β′-LiZr2(PO4)3 | HSE06 hybrid DFT | computed band gap E_g 6.3 eV